Simulation summary

| Formula | Symmetry | System | Theory | Remark | Result |
|---|---|---|---|---|---|
| adsorbed CH3C on the Al-terminated (001) surface of θ-CuAl2 | - | 1.46 nm² cell | rev-vdW-DF2 | not checked against measurements; the surface itself rearranges; lies above a mixture of thinner and denser layers in rev-vdW-DF2 | mean energy of formation per adsorbate from CH4(g) and H2(g) at 4.1 per nm² 1.43 eV; mean energy of formation per adsorbate from CH4(g) and H2(g) at 6.2 per nm² 1.57 eV |
| reduction half-reaction [VOF(H2O)4]⁺ + H⁺ + e⁻ ⇌ [VF(OH)(H2O)4]⁺ in aqueous solution | - | - | r2SCAN-D4/SMD//B3LYP-D4 with 12 explicit outer waters | the method's mean absolute error on like measurements is 0.30 V | standard potential E° vs. SHE 0.12 V |
| the reaction AlH(CH3)F* → AlHF* + CH3* on Al/Ir-terminated IrAl(110) | - | - | harmonic transition-state theory on optB88-vdW//rev-vdW-DF2 | the same calculation in rev-vdW-DF2 missed its lab check on barriers; a bond is so stretched that an adsorbate may be little more than its pieces | log10 of the forward rate constant in s⁻¹ at 200 °C 1.8; log10 of the forward rate constant in s⁻¹ at 300 °C 3.7; log10 of the forward rate constant in s⁻¹ at 400 °C 5.0; log10 of the site-normalized backward rate constant in s⁻¹ at unit coverages, 300 °C 6.0 |
| orthorhombic titanium silicide TiSi2 | Fddd | substrate-free layer, 2.34 nm thick, parallel to the (001) plane, with a the shortest axis and c the longest, 11 atomic layers, 300 K, current along [100] | RPBE on rescaled r2SCAN geometries | not checked against measurements | ballistic Landauer conductance per width 15.8 G₀/nm; Sharvin conductance per unit cross section GSh/A 0.516 ×10¹⁵ S/m²; per-area ballistic conductance ratio (G/A)/(G/A)_bulk 0.780; conductivity normalised by its bulk value at the same constant τ 0.572 |